gallium(III) phosphide, substitutional O on the P site next to H in an interstitial position, charge +2, atom: Ga with 1 O at 2.06 Å and 3 P at 2.32 to 2.38 Å, 2.1 Å from the defect / r²SCAN / ground-state partial charge on gallium from Bader analysis: 0.97 e / Bader charge difference Δq of Ga (defective minus pristine crystal): 0.17 e
excess Ga atom in non-crystalline Ta50Si20N30, relaxed from the largest voids, mean over sites / r²SCAN (remark: a learned potential made the glass) / Bader effective charge of Ga at the easiest hop's saddle, positive for electron loss: -0.29 e / volume assigned to gallium by Bader partitioning at the transition state of the lowest-activation-energy hop: 16.3 Å^3 / magnetic moment of Ga at the saddle point of the jump with the lowest migration barrier: 0 μB / nearest-neighbor distance of Ga at the saddle point of the lowest-barrier hop: 2.32 Å
pristine GaN(10-10), surface Ga atom (bonded to 3 N, and to Cl of the adsorbate; 0.1 Å below the adsorbate-free surface's top heavy atom; Ga-N 1.84 to 1.95 Å, Ga-adsorbate Cl 2.34 Å; one of 2 alike) beside intact adsorbed TaCl5, coverage 1.01 per nm² / r2SCAN on r2SCAN+rVV10 geometries (remark: partly dissociated, with a bond stretched by over 18%) / initial-state Bader charge of Ga (no core hole): 1.59 e / net Bader charge of the core-ionized gallium atom, core-hole charge included: 1.89 e
excess Ga atom in non-crystalline TiB2, relaxed from the largest voids, mean over sites / r²SCAN (remark: a learned potential made the glass) / net Bader charge on Ga in the relaxed resting position: 0.22 e / Bader volume of Ga at its equilibrium site: 13.5 Å^3 / local moment on the Ga atom at its resting site: 0 μB / nearest-neighbor distance of Ga in the relaxed structure: 2.14 Å
Si(100)(2×1) with 0.5 ML OH and 0.5 ML H paired on each dimer, with OH confined to one side of the row, Ga atom (in C2H6Ga; bonded to 2 C, and to 2 O of the surface) of the adsorbed product of the step O-H* + GaMe3 → O-GaMe2* + CH4, coverage 0.85 per nm² / r2SCAN on r2SCAN+rVV10 geometries (remark: the surface is metastable, as it has a lower form; the product may have lower forms) / initial-state Bader charge of Ga (no core hole): 1.48 e / net Bader charge of the core-ionized gallium atom, core-hole charge included: 1.79 e / increase in the adsorbate's Bader electron population with the core hole (an overestimate of the charge transfer): 0.24